The reaction Ru(PhEt)(Et-chd) → Ru(Et-chd)* + PhEt* (Ru(PhEt)(Et-chd) = (1-ethyl-1,4-cyclohexadiene)(ethylbenzene)ruthenium) at a full inhibitor layer of butanethiol (bound by BuSH → C4H9S* + ½ H2; 6.1 per nm²) on Cu (111), bare (1.48 nm² surface unit cell, gas-phase pressure of 10 Pa) was studied in transition-state theory on r²SCAN+rVV10 (remark: not checked against measurements; a surface atom is drawn up, over an unknown barrier; from a constrained structure, not a true saddle; its electronic state is in doubt; the final products' energy is unknown; the top may be a constrained point on the way into the layer; with estimated vibrations), where its log10 of the net rate per site in s⁻¹ at 150 °C, ignoring competing reactions equals -40.6, its log10 of the net rate per site in s⁻¹ at 250 °C, ignoring competing reactions equals -32.7 and its log10 of the net rate per site in s⁻¹ at 350 °C, ignoring competing reactions equals -27.3.